{"compound": "CuInSn", "space_group": "P42/mmc", "system": "(101) surface, 10.9 Å film", "method": "HSE12", "vacuum work function [eV]": 4.2}
{"compound": "Ti4Pt3NiGe4", "space_group": "P-4m2", "method": "mBEEF", "computed widest band gap in the vicinity of the Fermi level [eV]": 0.740, "computed energy gap between occupied and unoccupied states [eV]": 0.740}
{"compound": "Zn2In3AlO8", "space_group": "#166", "system": "Pb incorporated on the In sublattice (PbIn), substituted fraction x = 1/6", "method": "r2SCAN+rVV10", "remark": "doubtful: it includes the strain energy of another functional's geometry", "substitution energy [eV]": 3.2}
{"compound": "SrPdIn3Ga", "space_group": "#8", "method": "r2SCAN", "density ρ [g/cm³]": 7.180, "mean nearest-neighbour distance [Å]": 2.816, "a-axis length [Å]": 16.95, "b [Å]": 4.544, "c lattice constant [Å]": 7.306, "conventional-cell β [degrees]": 90.51}
{"compound": "Ba4Sr4Ca5", "space_group": "#87", "system": "(101) slab, slab thickness = 16.5 Å", "method": "PBEsol", "vacuum work function [eV]": 2.6}
{"compound": "Sc2PdCu2", "space_group": "#139", "system": "(110) slab, slab thickness = 11.6 Å", "method": "HSE06", "vacuum work function [eV]": 3.7}
{"compound": "LuGe2TaO8", "space_group": "#82", "system": "neutral Ge vacancy (VGe) (site 2 of 2), 24-atom supercell, referenced to the pure elements", "method": "r2SCAN", "energy of formation [eV]": 10.8}
{"compound": "BaV2F6", "space_group": "#162", "system": "neutral interstitial H atom (H_i), 27-site supercell", "method": "HSE06", "remark": "not the ground state", "computed widest band gap in the vicinity of the Fermi level [eV]": 2.926, "computed energy gap between occupied and unoccupied states [eV]": 0.195, "total spin magnetic moment of the cell [Bohr magnetons]": 17, "maximum atom-resolved spin moment [Bohr magnetons]": 2.383}
{"compound": "Mg3Y2Au4", "space_group": "#164", "system": "(11-20) slab, slab thickness = 9.5 Å", "method": "HSE06", "computed band gap Eg [eV]": 0.0}
{"compound": "Ru2Ni2Cu", "space_group": "#139", "system": "(110) slab, slab thickness = 5.5 Å", "method": "PBEsol", "vacuum work function [eV]": 5.0}
{"compound": "Cr2GaC", "space_group": "#166", "system": "(11-20) slab, slab thickness = 5.7 Å", "method": "PBEsol", "computed band gap Eg [eV]": 0.0, "experiment": "bulk Cr2GaC (Cr2AlC type, P63/mmc): band gap 0 eV (a metal, no gap)"}
{"compound": "Ti4MoAl3", "space_group": "#8", "method": "r2SCAN", "density of states N(E) averaged over approximately EF ± 0.4 eV [states/eV per atom]": 0.775}
{"compound": "Rh8Co", "space_group": "#139", "system": "(001) slab, slab thickness = 7.5 Å", "method": "HSE06", "remark": "not the ground state", "magnetic moment per atom [μ_B/atom]": 1.4}
{"compound": "MgY2CoO6", "space_group": "#148", "method": "r2SCAN", "remark": "doubtful: the run may have ended in a false, metastable or unconverged electronic or spin state", "ΔEf [eV/atom]": -2.8}
{"compound": "YRu2GeSi", "system": "(100) film, ≈8-Å-thick layer", "method": "PBEsol+DMFT", "maximum PM-phase persistent d-shell moment [Bohr magnetons]": 0.159, "largest instantaneous d-shell magnetic moment [Bohr magnetons]": 1.468, "quasiparticle mass enhancement": 1.125}
{"compound": "NaP2SbS6", "space_group": "#4", "system": "As incorporated on the S sublattice (AsS) (site 5 of 6), substituted fraction x = 1/24", "method": "r2SCAN", "a-axis length [Å]": 6.591, "b [Å]": 7.721, "c lattice constant [Å]": 9.400, "average distance from the dopant site to its nearest neighbor [Å]": 2.304, "relative variation of the volume per atom [%]": 0.705}
{"compound": "AgCu5Zn4", "space_group": "#123", "system": "Li incorporated on the Ag sublattice (LiAg), substituted fraction x = 1/4", "method": "r2SCAN", "relative variation of the volume per atom [%]": -0.528}
{"compound": "Sr6AlSb2", "space_group": "P-62m", "system": "(10-10) surface, 22.4 Å film", "method": "PBEsol", "vacuum work function [eV]": 2.6}
{"compound": "ScFeSi", "space_group": "#139", "method": "r2SCAN", "K0 [GPa]": 116}
{"compound": "orthorhombic PdSn", "system": "(110) slab, slab thickness = 9.9 Å", "method": "r2SCAN", "vacuum work function [eV]": 4.4}
{"compound": "Ni6Cu3Sn2Sb", "space_group": "P-3m1", "system": "(10-10) surface, 3.6 Å film", "method": "HSE06", "remark": "doubtful: it includes the strain energy of another functional's geometry", "E_surf [J/m2]": 1.6}
{"compound": "Ag4Zn2Al", "space_group": "#65", "method": "HSE06", "remark": "doubtful", "density of states N(E) averaged over approximately EF ± 0.4 eV [states/eV per atom]": 0.230}
{"compound": "ZrNb5C5", "space_group": "#2", "system": "Hf incorporated on the Nb sublattice (HfNb) (site 2 of 3), substituted fraction x = 1/15", "method": "PET-OMat-S (machine-learned potential)", "substitution energy [eV]": -0.7}
{"compound": "TlSe-type InGaSe2", "method": "LDA", "mean atomic volume [A^3/atom]": 24}
{"compound": "MgVRu2", "space_group": "#123", "system": "neutral Mg on the vanadium site (Mg_V), 32-site supercell", "method": "r2SCAN", "avg. 1NN radial relaxation around the defect (+ outward, − inward) [Å]": 0.065, "max. displacement of host atoms [Å]": 0.068}
{"compound": "Cu2SnTe3", "space_group": "#8", "system": "Zn incorporated on the Cu sublattice (ZnCu), substituted fraction x = 1/10", "method": "PBEsol", "density of states N(E) averaged over approximately EF ± 0.4 eV [states/eV per atom]": 0.331}
{"compound": "BaYCuSe3", "space_group": "#11", "method": "PET-OMAD-S (machine-learned potential)", "ΔEf [eV/atom]": -1.6}
{"compound": "Ca2W2N5", "space_group": "#12", "system": "(001) slab, slab thickness = 22.8 Å", "method": "vdW-DF3-opt2", "vacuum work function [eV]": 3.2}
{"compound": "Ta2W2MoS10", "system": "sheet", "method": "r2SCAN", "computed widest band gap in the vicinity of the Fermi level [eV]": 1.287, "computed energy gap between occupied and unoccupied states [eV]": 0.263}
{"compound": "Cs3SnPSe7", "space_group": "P-1", "system": "neutral Cs vacancy (9-fold site), 24-atom cell", "method": "LDA", "total spin magnetic moment of the cell [Bohr magnetons]": 0.966, "maximum atom-resolved spin moment [Bohr magnetons]": 0.158}
{"compound": "CsTeSe3", "space_group": "P21/c", "system": "(001) surface, 6.5 Å film", "method": "HISS", "computed band gap Eg [eV]": 1.2}
{"compound": "BaAg2SiSe2Te2", "space_group": "#5", "system": "neutral Ba vacancy (VBa), 32-atom supercell, referenced to the pure elements", "method": "HSE06", "remark": "doubtful: it includes the strain energy of another functional's geometry", "energy of formation [eV]": 5.8}